## Cs2WCl6 (I4/mmm)
r²SCAN+rVV10 results
computed lowest direct bandgap: 0.28 eV

## trigonal Lu2Zr2BS3 (No. 164)
DFT (PBE) results
shear modulus μ: 78.8 GPa
Young's modulus: 193 GPa

## monoclinic Lu(OH)Cl2 (No. 11)
r²SCAN+D4 results
frequency of the lowest-lying optic mode at the zone centre: 76 cm⁻¹
maximum phonon frequency ω_max at Γ (with NAC): 3718 cm⁻¹

## hexagonal Cs2NiGeBr6 (No. 187)
DFT (r2SCAN) results
magnetization M: 0.00 μ_B/atom

## Mo (Im-3m)
the RPA on formation and cohesion (on PBE's orbitals) results
formation energy in the random phase approximation: -0.01 eV per atom
E_coh (RPA): 6.41 eV per atom
experiment: cohesive energy 157.5 kcal/mol (bcc, heat of sublimation)

## triclinic Na3B5O9 (No. 1)
DFT (r2SCAN) results
density ρ: 2.52 g/cm3
decomposition energy (negative if stable): 49 meV/atom
energy of cohesion: 5.97 eV per atom

## ScGaF6 (R-3)
DFT (PBE) results
V/N: 14.9 Å³ per atom

## rhombohedral K3Ag3As2 (No. 166)
DFT (PBE) results
magnetization M: 0.00 μ_B/atom

## BaYb2NiO5 (Immm)
r²SCAN+U results
magnetization M: 0.00 μ_B/atom

## La2Co15Ni2 (R-3m)
DFT (r2SCAN) results
V/N: 13.2 Å³ per atom

## cubic TlF (thallium fluoride) (No. 225)
DFT (PBE) results
magnetization M: 0.00 μ_B/atom

## orthorhombic Cs5S2Cl (No. 33)
HSE06 under pressure (with r²SCAN+rVV10's cells and pressures) results
volume deformation potential aV of the smallest direct HSE06 gap: -3.00 eV

## orthorhombic La2Rh2PbSn3 (No. 38)
DFT (r2SCAN) results
V/N: 25.4 Å³ per atom

## triclinic CsSb2S4 (No. 2)
r²SCAN+rVV10 results
density ρ: 4.25 g/cm3
decomposition energy (negative if stable): -13 meV/atom
energy of cohesion: 3.32 eV per atom

## tetragonal Li3V4N8 (No. 81)
DFT (r2SCAN) results
maximum atomic magnetic moment μ_max: 0.21 μ_B
μ0M: 0.06 T
spin polarization ratio at the Fermi energy (absolute value): 100 %
energy gain of the FM state over the most stable alternative spin configuration: 10 meV per magnetic atom

## monoclinic NiV2Se4 (No. 12)
DFT (PBE) results
E_form: -0.59 eV per atom